Task: estimate the GGA-PBEsol result for Ba2TiVO6 (P4/mmm, No. 123) (+1% uniaxial strain along [001]).
Answer: density of electronic states g(E) within roughly 0.2 eV on either side of the Fermi level 0.250 states/eV per atom, spin polarization P close to the Fermi level 39.74 %, largest single-site spin moment (m_max) 0.545 Bohr magnetons, energy relative to the unstrained structure 0.747 meV/atom and tension-positive uniaxial stress 2.214 GPa

Q: What does GGA-PBEsol give for ordered Ru3Ge0.5Si0.5 (R-3m, No. 166)?
A: The a-axis length is 4.238 Å, the lattice parameter c is 20.84 Å, the mass per unit volume is 10.87 g/cm3 and the ⟨dNN⟩ is 2.469 Å.